DFT-PBE gives the titanium zirconium oxide TiZr₂O₆ (space group Immm) (under 3 GPa pressure) (remark: without LO-TO splitting) a highest Γ-point phonon frequency of 650 1/cm.
SevenNet-l3i5 (machine-learned potential) predicts that the titanium indium oxide Ti₃InO₆ (space group R3) (remark: without LO-TO splitting) has a highest Γ-point phonon frequency of 542 1/cm.